Calculated properties

| formula | space group | system | functional | result |
|---|---|---|---|---|
| TaMo | P4/nmm | (100) surface, 8.0 Å film | r2SCAN | work function 3.85 eV |
| MnAsSe4 | C2/m | sheet, 1 layer | PBEsol+DMFT | largest lasting moment of a d shell in the paramagnet 2.858 μB; largest instantaneous moment of a d shell 3.162 μB |